The (110) surface of Zr4ZnIn intermetallic (C2/m, no. 12) (10.9 Å thick) was studied in DFT (PBEsol), where its density of states within about 0.2 eV of the Fermi level equals 0.859 states/eV per atom.